Computed values

formula	symmetry	system	method	remark	result
dissociative electron attachment to gas-phase SeH(NCO) producing SeH⁻ and NCO	-	-	CCSD(T)//ωB97X-D3(BJ)	not checked against measurements	minimum energy thermochemically required for the reaction at 0 K 0.35 eV
wurtzite GaN	P63mc	vacancy of Ga next to interstitial F, charge -1, spin 1/2, about C1 symmetry, nucleus: Ga with 4 N at 1.93 to 1.95 Å, 1.93 Å from the atom with the most spin	r2SCAN on HSE06 geometries	-	Voronoi spin population of the atom -0.004 electrons
magnesium- and titanium-codoped wurtzite AlN, with 16.7% and 16.7% of cation sites occupied, respectively	-	(0001) film at +2% biaxial strain, one quasi-random Al32Mg8Ti8N48 cell	r2SCAN	not checked against measurements	static relative permittivity εr normal to c at constant strain 9.72; static dielectric constant along c at fixed strain 12.79
disordered RuO₂ layer on Ru(0001), with 3.8 OH per nm² (a model of ruthenium's native oxide)	-	reaction Ru(tmm)(CO)3 → Ru(tmm)(CO)2* + CO* (and then CO leaves to the gas; Ru(tmm)(CO)3 = tricarbonyl(trimethylenemethane)ruthenium), 1.57 nm² cell, gas at 10 Pa	transition-state theory on r2SCAN+rVV10	this method missed its lab check on sticking probabilities; includes a change of the surface's moments; one patch of a glass that a learned potential made; the adsorbed molecule has a nearly broken bond	log10(A / s⁻¹) for the reaction from the adsorbed state at 250 °C 14.2; log10(k/s⁻¹) from the adsorbed state at 250 °C 0.9
zinc-blende ZnS(110), with one H2S for each top Zn, a third of them split into SH and H	-	O atom (in ClMoO2; bonded to Mo; accepting an H bond from S; one of 2 alike) of the adsorbed product of the step S-H* + MoO2Cl2 → S-MoO2Cl* + HCl, coverage 0.82 per nm²	HSE06 ΔSCF on r2SCAN+rVV10 geometries	its lab check passed, but had no case like this; the surface is metastable, as it has a lower form; the product may have lower forms; less sure, as electrons probably drifted into a level that the hole pulls down	oxygen 1s ionisation energy referred to the adsorbate-free surface's vacuum level after calibration against a single measured line 535.60 eV
pristine W(110)	-	MoCl5 adsorbed on a full inhibitor layer of trichloro(propyl)silane (bound by Si(nPr)Cl3 → SiC3H7* + 3 Cl*; 1.3 per nm²), 1.48 nm² cell	r2SCAN+rVV10	not checked against measurements; the inhibitors move aside, over an unknown barrier	molecular adsorption energy, E(surface + molecule) − E(surface) − E(molecule) -3.59 eV
amorphous InGaZnO₄ quenched at 270 K/ps	-	11 O atoms (those within 4 Å of the defect) at interstitial H (charge -1; as H on metal; nearest metals Zn at 1.6 Å, In at 1.8 Å, Ga at 2.5 Å, Zn at 3.0 Å and In at 3.2 Å)	r2SCAN	not checked against measurements; a learned potential made the glass; usually not the lowest form at this charge; without the cell's charged background, about 0.2 eV higher per unit of positive charge	mean O 1s ΔBE (initial state, same atoms, defective minus defect-free) -0.17 eV
pair of neutral Cl and Cd atoms in vacuum	-	lowest electronic state found, the interaction energy over the bare nuclei's repulsion	scalar-relativistic r2SCAN	not checked against measurements	ratio of the interatomic potential to the unscreened nuclear Coulomb repulsion at 0.25 Å 0.184; ratio of the interatomic potential to the unscreened nuclear Coulomb repulsion at 0.3 Å 0.147; ratio of the interatomic potential to the unscreened nuclear Coulomb repulsion at 0.35 Å 0.118; ratio of the interatomic potential to the unscreened nuclear Coulomb repulsion at 0.4 Å 0.0943; ratio of the interatomic potential to the unscreened nuclear Coulomb repulsion at 0.5 Å 0.0630; ratio of the interatomic potential to the unscreened nuclear Coulomb repulsion at 0.6 Å 0.0443
Ge	-	substitutional silicon impurity (Si_Ge), in its lowest form at each charge	r2SCAN	-	elastic dipole P at charge 0, with Pij = P δij (positive for expansion of the host) -1.5 eV
PH₃ on Si-terminated NiSi₂(111)	-	-	rev-vdW-DF2	this method missed its lab check	chemisorption or physisorption energy (negative if bound) -0.39 eV
amorphous Ta₂O₅ surface bearing 4.7 OH groups per nm²	-	aniline adsorbed, 1.27 nm² cell	transition-state theory on r2SCAN+rVV10	not checked against measurements; one patch of a glass that a learned potential made; the slab has a lower form	Arrhenius activation energy for molecular desorption (250 °C) 1.35 eV; log10 of the frequency factor for molecular desorption in s⁻¹ at 250 °C 18.0; decadic logarithm of the molecular desorption rate constant in s⁻¹ at 150 °C 1.9; decadic logarithm of the molecular desorption rate constant in s⁻¹ at 250 °C 5.0; decadic logarithm of the molecular desorption rate constant in s⁻¹ at 350 °C 7.1; decadic logarithm of the molecular desorption rate constant in s⁻¹ at 450 °C 8.6
In-Sb bond-breaking step in wet etching of InSb (modeled by the InCl₂(H₂O)-SbH₂ cluster) by liquid water	-	3 further explicit waters, in pure water, hydrolysis	ωB97M-V/SMD//B3LYP-D4	this method missed its lab check; includes the metal's uptake of water; the metal may hold too few waters	electronic energy of the entrance-channel complex relative to the separated-reactant asymptote -48.0 kJ mol⁻¹; electronic energy of the first transition state relative to the separated reactants (H transfer) 83.0 kJ/mol; electronic energy of the intermediate relative to the separated reactants (with the bond whole and no new group other than water on the metal) 22.7 kJ/mol; electronic energy of the indium–antimony bond cleavage transition state (TS2) referenced to the infinitely separated reactants 25.0 kJ mol⁻¹; electronic energy of the post-reaction complex with respect to the separated reactants 20.6 kJ mol⁻¹
a-Si₃N₄ with 4.3 NH₂/nm² and 4.3 NH/nm²	-	reaction N-H* + Hf(NMe2)4 → N-Hf(NMe2)3* + HNMe2 (Hf(NMe2)4 = tetrakis(dimethylamido)hafnium) at a full inhibitor layer of 2,2,6,6-tetramethyl-3,5-heptanedione (enol) (bound by Hthd + NH2* → C11H19O2* + NH3; 1.7 per nm²), less one molecule per cell,, 1.16 nm² cell	r2SCAN+rVV10	one patch of a glass that a learned potential made; the reference layer relaxed to a lower form; the slab has a lower form	q_Bader of the reacting H atom at the transition state 0.47 e; q_Bader of the reacting Hf atom at the transition state 2.46 e
gas-phase dissociative ionization e⁻ + Ir(allyl)(CO)3 → Ir(CO)3⁺ + allyl + 2 e⁻	-	-	r2SCAN-D4//ωB97X-D3(BJ)	not checked against measurements	minimum energy thermochemically required for the reaction at 0 K 10.58 eV
δ-ZnCl₂(100) surface	-	ligand transfer Cl* + Al(CH3)3 → CH3* + AlCl(CH3)2, which hands CH3 to a top Zn atom (originally bonded to 4 Cl), 1.82 nm² cell	HSE06-D3(BJ)//r2SCAN+rVV10	not checked against measurements	pre-reaction adsorption energy, negative for a bound state -0.57 eV; net reaction energy including product desorption, relative to the separated reactants 0.49 eV; final-state energy before desorption, relative to the separated reactants -0.14 eV; product desorption energy 0.63 eV; energy change of reaction at infinite separation of reactants and products, using the lowest-energy form of the surface found 0.31 eV
an isolated pair of neutral Ca and Rh atoms	-	lowest electronic state found, positive if the Rh end is positive	scalar-relativistic r2SCAN	-	electric dipole moment μ(r = 1.2 Å) -3.38 D; electric dipole moment μ(r = 1.3 Å) -4.16 D; electric dipole moment μ(r = 1.4 Å) -4.65 D; electric dipole moment μ(r = 1.5 Å) -4.81 D; electric dipole moment μ(r = 1.6 Å) -4.64 D; electric dipole moment μ(r = 1.8 Å) -4.00 D
a-Ga-Zn-O (cation ratio Ga:Zn = 1:2)	-	O atom (of a hydroxyl; neighbours Ga at 1.88 Å (which has 4 O), Zn at 1.99 Å (4 O); H at 0.989 Å; 0.99 Å from the defect) at interstitial H (charge +1; as a hydroxyl; nearest metals Ga at 2.4 Å, Zn at 2.4 Å, Zn at 2.4 Å, Zn at 2.7 Å and Zn at 2.9 Å)	r2SCAN	not checked against measurements; a learned potential made the glass; includes a lasting rearrangement of the glass; without the cell's charged background, about 0.2 eV higher per unit of positive charge; with the core hole its sign may differ	initial-state chemical shift of the O 1s binding energy from its mean in the defect-free film 0.48 eV; O 1s binding energy shift in the initial-state approximation, relative to the same atom without the defect 0.80 eV
ZrO₂ with the monoclinic P21/c structure, Co acceptors on 3.12% of the cation sublattice, O-site vacancies (1.56%) providing charge compensation	-	stress-free, one quasi-random Zr31CoO63 cell	r2SCAN+rVV10	-	average Bader charge of Co 1.37 e; average Bader charge of Zr 2.68 e; average Bader charge of O -1.34 e
a regular Si-Si bond near the interface of SiO2 on Si(001) (model 3)	-	1.6 Å into the Si from interface 1, total charge 0, reaction: Si-Si + H2O → Si-OH + H-Si	r2SCAN + transition-state theory with a kT/h prefactor	one path at one site in one model; may include a change elsewhere in the stack; not checked against measurements	base-10 logarithm of the zero-point-corrected forward rate in s⁻¹ at 125 °C -22.0; base-10 logarithm of the zero-point-corrected forward rate in s⁻¹ at 400 °C -7.5; log10 of the ZPE-corrected reverse rate constant in s⁻¹ at 125 °C -27.2; log10 of the ZPE-corrected reverse rate constant in s⁻¹ at 400 °C -10.6
polar orthorhombic ZrO₂ (space group 29) with cation-site Sb at 6.25% and compensating O vacancies on 1.56% of the O sublattice	-	stress-free, one quasi-random Zr30Sb2O63 cell, single domain, axis 1 the long one and 3 along the polarization as counted from fluorite	r2SCAN	not checked against measurements	C44 82 GPa; C55 77 GPa; C66 107 GPa
supported Rh_4 cluster on bare β-phase Mo₂N(001)	-	unreacted with the surface	PBEsol	the same calculation in r2SCAN+rVV10 missed its lab check	energy of the heaped or upright form less the flat-lying form 1.08 eV
*CH₂OH → *CHOH + *H on the Co/Si-terminated CoSi₂(110) facet	-	-	rev-vdW-DF2	not checked against measurements	ΔrE for separately adsorbed species 0.29 eV
free-standing (1̄01) slab of monoclinic (P21/c) HfO₂ with 8 cation layers	-	with 5 H2O taken up on each face per 35 Å² cell	r2SCAN+rVV10	not checked against measurements; some molecules are loosely bound and turn easily; sensitive to the arrangement of H; the k-mesh can miss a band edge	EA (bulk band edge, higher-vacuum-level surface) 1.51 eV; EA (bulk band edge, lower-vacuum-level surface) 1.41 eV
dissociative electron ionisation of an isolated WO₂S molecule into WO₂⁺, atomic sulfur and 2 outgoing electrons	-	-	CCSD(T)//ωB97X-D3(BJ)	not checked against measurements	minimum energy thermochemically required for the reaction at 0 K 13.08 eV
gaseous Mo(CO)3(CNMe)	-	name: tricarbonyl(methyl isocyanide)molybdenum	ωB97X-D3(BJ)	-	shortest distance from the central molybdenum atom to a ligand carbon atom 1.915 Å; longest center-to-ligand Mo–C distance 2.139 Å; smallest angle between two Mo–C bonds at the same Mo atom 87 deg; largest carbon–molybdenum–carbon bond angle 178 deg
freestanding ZrO₂ membrane with (110) faces and 6 cation layers, derived from the tetragonal P42/nmc polymorph	-	indexed on a 3.6 × 3.6 × 5.2 Å cell, with 2 H2O taken up on each face per 26 Å² cell	r2SCAN+rVV10	the same calculation in HSE06 missed its lab check; sensitive to the arrangement of H; the k-mesh can miss a band edge	bulk-referenced ionization potential (average of the two surfaces) 6.09 eV
gas-phase reaction Cu(iPr-amd) → Cu + iPr-amd	-	iPr-amd: N,N'-diisopropylacetamidinato	a collision-limit estimate on ωB97M(2)//PBE0-D3(BJ)	not checked against measurements	upper bound on log10(k∞/s⁻¹) at 200 °C -14.5; upper bound on log10(k∞/s⁻¹) at 300 °C -9.0; upper bound on log10(k∞/s⁻¹) at 400 °C -5.2
amorphous In-Ga-Zn oxide (In:Ga:Zn = 2:3:1)	-	Zn atom (bonded to 5 O at 1.97 to 2.22 Å), defect-free, quenched sample 1	r2SCAN	such values missed their lab check; a learned potential made the glass	⁶⁷Zn C_Q -17.4 MHz; quadrupolar asymmetry 0.64
HfO2/SiO2 on Si(001)	-	Si atom (bonded to 4 O at 1.60 to 1.64 Å; 2.9 Å into the amorphous SiO2 from the Si/SiO2 interface at the channel's upper face) in a stack	r2SCAN ΔSCF on HSE06 geometries	atoms' shifts narrowly missed their lab check; one small model of the interface; the frozen core made Si's shifts 12% too large in test molecules; includes this model's interface dipole	core-level shift (CLS) of Si 2p from its mean binding energy at interior sites of the silicon layer 4.07 eV
aqueous cleavage of the Hf-O bond of Hf(OH)3-OTi(OH)3 (a cluster model of doped or mixed HfO2) by F⁻	-	3 further explicit waters, etchant at 1 mol/L, a path on which the metal first binds the new group	LC-ωPBE-D3(BJ)/SMD//B3LYP-D4	this method missed its lab check; the metal has fewer neighbors than in many solids, so may react far more easily than its film; the metal may hold too few waters; ωB97M-V's barriers on metals are below measured ones; forms with a further bridge, which can be much lower, were left out	Gibbs free energy barrier at 25 °C (largest rise from the reactants or any preceding minimum) 61.1 kJ mol⁻¹; log10 of the Eyring rate constant per bond (s⁻¹) at 25 °C and 1 M etchant 2.1
CdTe	F4̄3m	1/6[112̄](111) slip, in the glide set, under 2% compressive biaxial strain in the plane	HSE06 on r2SCAN geometries	not checked against measurements	unstable SFE with out-of-plane relaxation only 531 mJ/m²; generalized stacking fault energy (GSFE) at the end of the slip path, relaxed only normal to the fault plane 9.6 mJ/m²
the gas-phase dissociative ionization e⁻ + GaCl2(NHtBu) → GaCl2 + NHtBu⁺ (rearranged) + 2 e⁻	-	-	B2GP-PLYP-D3(BJ)//ωB97X-D3(BJ)	not checked against measurements	minimum energy thermochemically required for the reaction at 0 K 8.46 eV